When polar orthorhombic (Pca21) Hf₀.₅Zr₀.₅O₂ (+2% biaxially strained (001) film, disorder represented by a single Hf₁₆Zr₁₆O₆₄ SQS, concerted polarization flip via Pbcm as the oxygens pass between cations from one side of their plane to the other) is calculated with HSE06 on r2SCAN+rVV10 geometries, the calculated energy band gap (at the transition state) is 5.3 eV.
When yttrium-doped wurtzite GaN (8.33% of cation sites) ((0001) film, in-plane biaxial strain -3%, a single quasi-random Ga₄₄Y₄N₄₈ configuration, best (lowest) unconstrained path found for reversing P in 48 f.u.) is calculated with HSE06 on r2SCAN+rVV10 geometries, the calculated energy band gap (at the transition state) is 3.2 eV.
We ran HSE06 on r2SCAN+rVV10 geometries on layered hexagonal GaN alloyed with La (8.33% of the cation sublattice), flat layers imposed (Ga₄₄La₄N₄₈ SQS supercell, one configuration, coherent with wurtzite (0001) at +3% biaxial strain) (remark: this method missed its lab check) and found that its calculated energy band gap (counting any defect levels) is 2.5 eV.
We ran HSE06 on r2SCAN+rVV10 geometries on monoclinic P21/c Hf₀.₅Zr₀.₅O₂ with 12.5% cation-site Sm doping and 3.12% of O sites vacant for charge compensation (unstressed, disorder represented by a single Hf₁₄Zr₁₄Sm₄O₆₂ quasirandom cell) (remark: not checked against measurements; 4f levels left out) and found that its calculated energy band gap (counting any defect levels) is 5.2 eV.